Calculations on gaseous CdH2⁻ (doublet, anion of: cadmium dihydride) with ωB97X-D3(BJ) (remark: the ion is at best metastable) yield a Cd–H interatomic distance (central atom to ligand) of 1.764 Å and a H–Cd–H angle of 137 deg.